[GGA-PBEsol] cubic Cu3S2Cl2 (I213, cubic): DOS near EF (about ±0.4 eV) = 0.810 states/eV per atom
[LDA] orthorhombic VMo3S4Te4 (Imm2, orthorhombic): DOS near EF (about ±0.4 eV) = 0.436 states/eV per atom
[r²SCAN] monoclinic ordered Zr0.5Ti0.5Te2 (P2/m, monoclinic): DOS near EF (about ±0.4 eV) = 0.389 states/eV per atom
[HSE12s] rhombohedral Al2VTi4C3 (R-3m, rhombohedral), Cl replacing C (next to 3 Ti and 3 V), 1 out of 12: DOS near EF (about ±0.4 eV) = 0.316 states/eV per atom
[LDA] Sc4InGa (Amm2): DOS near EF (about ±0.4 eV) = 1.218 states/eV per atom
[HSE] monoclinic SnInAu (Cm, monoclinic), Zn replacing In (site 2 of 4), 1 out of 12: DOS near EF (about ±0.4 eV) = 0.325 states/eV per atom
[HSE] triclinic Hf3Ba3As2P4 (P-1, triclinic): DOS near EF (about ±0.4 eV) = 0.102 states/eV per atom, energy of mixing ΔE_mix (reference states: BaHfAs2 and BaHfP2, both in space group R-3m) = 2.656 meV/atom
[r²SCAN] tetragonal Cu8Ni2RhRu (I4/mmm, tetragonal): DOS near EF (about ±0.4 eV) = 0.699 states/eV per atom, spin polarization near EF = -4.51 %, highest spin moment of any atom = 1.523 μB
[GGA-PBEsol] cubic TcLiF6 (Fm-3m, cubic), neutral missing F atom, 32-atom simulation cell (remark: doubtful: the average over energy may be far from the value at the Fermi level itself, and can even change the other way): DOS near EF (about ±0.4 eV) = 1.032 states/eV per atom
[r²SCAN] orthorhombic AlGa2Sr (Pnma, orthorhombic), Sn replacing Al, 1 out of 8: DOS near EF (about ±0.4 eV) = 0.259 states/eV per atom
[r²SCAN+rVV10] hexagonal Cu3Ti (P63/mmc, hexagonal), Zn replacing Cu, 1 out of 18: DOS near EF (about ±0.4 eV) = 0.824 states/eV per atom
[SG4] tetragonal Pt2IrZr (P4/mmm, tetragonal): DOS near EF (about ±0.4 eV) = 0.536 states/eV per atom